## Ge monolayer on Si(001)-(2×1), bare except at the reaction site, reaction GeH2* → GeH* + H* (decomposition of an adsorbed fragment; the group's H moves to a surface Ge atom that is bonded to its site) bridging neighbouring atoms of two dimers in one row (Ge and Ge), 2.36 nm² supercell
HSE06-D3(BJ)//r2SCAN+rVV10 results
remark: r2SCAN+rVV10 missed its lab check on barriers; a lower path may exist; the reference surface relaxed to a lower form
activation barrier: 1.17 eV
reverse barrier: 1.14 eV

## the gas-phase ion-pair formation e⁻ + RuH(CO)2 → Ru(CO)2⁺ + H⁻ + e⁻
r2SCAN-D4//ωB97X-D3(BJ) results
remark: not checked against measurements
thermochemical threshold energy at 0 K: 9.58 eV

## ligand-exchange pathway from MoOCl3 + SiH2I2 to MoOCl2I + SiH2ClI in the gas phase
PBE0-D3(BJ)//ωB97X-D3(BJ) results
remark: not checked against measurements
reaction enthalpy at 298 K: -22.4 kJ/mol

## Σ5 (310)[001] symmetrical tilt grain boundary of CsCl-type NiAl with interstitial oxygen, solute coverage of 1.29 nm⁻²
LAK + Landauer transport results
remark: the same calculation in r2SCAN missed its lab check on pure metals' clean boundaries
specific resistance added to the clean boundary's: 0.084 fΩ m²
specific resistance: 0.679 fΩ m²
mean electron reflection probability: 40.4 %
Landauer conductance per area: 0.5949 ×10¹⁵ S/m²

## body-centered cubic Li, at the r2SCAN equilibrium geometry
r2SCAN + Boltzmann transport with a constant mean free path results
remark: not checked against measurements
transverse orbital magnetoresistance Δρ/ρ (averaged over three axes, with field times mean free path at 100 T nm): 0.002 %
transverse orbital magnetoresistance Δρ/ρ (averaged over three axes, with field times mean free path at 1000 T nm): 0.11 %
longitudinal orbital magnetoresistance Δρ/ρ (averaged over three axes, with field times mean free path at 100 T nm): 0.001 %
longitudinal orbital magnetoresistance Δρ/ρ (averaged over three axes, with field times mean free path at 1000 T nm): 0.090 %

## gaseous RuOBr2, name: dibromooxoruthenium
B2GP-PLYP-D3(BJ)//ωB97X-D3(BJ) results
remark: a ground state's spin is unsure
electronic energy of the triplet relative to the singlet: 0.24 eV

## titanium-doped ZrO2 in the polar Pca2_1 phase, Ti on 6.25% of cation sites, (111) film, biaxial strain ε = -1%, one quasi-random cation arrangement in a Zr30Ti2O64 cell
r2SCAN+rVV10 results
mean Bader charge of Ti: 2.35 e
mean Bader charge of Zr: 2.69 e
mean Bader charge of O: -1.33 e

## solid C12H28GeN2S3 (SMILES CN(C)CC(C)(C)[S][Ge]1([S-])[S]C(C)(C)C[N+]1(C)C), P21/c phase, molecular solid, 4 formula units in each primitive cell
rev-vdW-DF2 results
remark: this method missed its lab check on differences between like compounds; this functional's sublimation energies depend on the pseudopotentials
static sublimation energy (no vibrations): 139.2 kJ/mol
sublimation enthalpy at 298 K (estimated as the static energy minus 2RT): 134.3 kJ/mol
energy to separate the crystal into unrelaxed molecules: 146.9 kJ/mol
energy change of a free molecule on relaxing from its shape in the crystal: -7.7 kJ/mol

## the reaction Me-amd* + HCOOH* → HMe-amd* + HCOO* on Ni(111), HMe-amd: N,N'-dimethylacetamidine, Me-amd: N,N'-dimethylacetamidinate
harmonic transition-state theory on rev-vdW-DF2 results
remark: this method missed its lab check on barriers
log10 of the forward rate constant in s⁻¹ (200 °C, per site at unit coverages): 8.3
log10 of the forward rate constant in s⁻¹ (300 °C, per site at unit coverages): 8.8
log10 of the forward rate constant in s⁻¹ (400 °C, per site at unit coverages): 9.3
log10 of the backward rate constant in s⁻¹ (300 °C, per site at unit coverages): 7.3

## HfO2:(La,Nb) in the polar Pca2₁ phase, on 6.25% and 6.25% of cation sites respectively, (001) film, biaxial strain ε = 0%, one quasi-random cation arrangement in a Hf28La2Nb2O64 cell
r2SCAN results
remark: not checked against measurements
lattice constant a: 5.276 Å
lattice constant b: 5.070 Å
lattice constant c: 5.097 Å

## dissociative (e,2e) reaction of gas-phase AsH2Cl leading to neutral AsHCl and the H⁺ ion
PBE0-D3(BJ)//ωB97X-D3(BJ) results
remark: not checked against measurements
thermochemical threshold energy at 0 K: 16.48 eV

## cubic Sc2Pd (Fd-3m, cubic), at the r2SCAN equilibrium geometry
LAK + Boltzmann transport with a constant mean free path results
remark: the same calculation in r2SCAN missed its lab check; it has a gap, or nearly one, in some functional, so may be no metal
ordinary weak-field Hall coefficient at 295 K (negative if electron-like): 0.116 ×10⁻¹⁰ m³/C

## intermediate in the aqueous oxidation of the Si-H bond of Si(SiH3)(PH2)(OH)-H (a cluster model of silicon with phosphorus) by H2O2, 3 further explicit waters, etchant at 1 mol/L, multistep oxidation; at this point: adduct
ωB97M-V/SMD//B3LYP-D4 results
Si-H Wiberg bond order (bond to the leaving group): 0.78
intrinsic atomic orbital charge on the central Si: 0.89 e
intrinsic atomic orbital charge on the leaving H: -0.27 e

## orthorhombic TiSi2 (Fddd, orthorhombic), N bound to the Si vacancy, 1 Si and 3 Ti around the nitrogen atom
r2SCAN+rVV10 on rescaled r2SCAN geometries results
remark: not checked against measurements
binding energy of interstitial N to the vacancy (positive if they attract, without zero-point energy): 1.18 eV
binding energy of interstitial N to the vacancy (positive if they attract, with zero-point energy from r2SCAN): 1.21 eV

## gas-phase reaction ZrCp(NMe2)3 + NH3 → Zr(NH2)(NMe2)3 + CpH
transition-state theory on ωB97M-V//PBE0-D3(BJ) results
remark: not checked against measurements; the barrier from the reactants' complex may be much higher
log10 of the rate per molecule in s⁻¹ under 100 Pa of the co-reactant (200 °C): -12.3
log10 of the rate per molecule in s⁻¹ under 100 Pa of the co-reactant (300 °C): -9.8
log10 of the rate per molecule in s⁻¹ under 100 Pa of the co-reactant (400 °C): -7.9

## pair of neutral Sc and Fe atoms in vacuum, lowest state found, E(AB) − E(A) − E(B)
scalar-relativistic ωB97M-V results
remark: not checked against measurements
interaction energy (0.2 Å apart): 10227.2 eV
interaction energy (0.25 Å apart): 6321.1 eV
interaction energy (0.3 Å apart): 4053.8 eV
interaction energy (0.35 Å apart): 2713.7 eV
interaction energy (0.4 Å apart): 1898.3 eV
interaction energy (0.45 Å apart): 1381.4 eV